First-principles data

r2SCAN gives Au1 In4 Pt1 in P4/mmm a states at Fermi level with spin-orbit coupling of 0.34 per eV per atom.
r2SCAN+U gives Cr1 Ge1 O6 Rh1 in P4_2nm a states at the Fermi level per eV per atom of its element (Cr 3d) of 0.14, a states at the Fermi level per eV per atom of its element (Rh 4d) of 0.20, a states at the Fermi level per eV per atom of its element (Ge 4s) of 0.001, a states at the Fermi level per eV per atom of its element (Ge 4p) of 0.002 and a states at the Fermi level per eV per atom of its element (O 2p) of 0.054.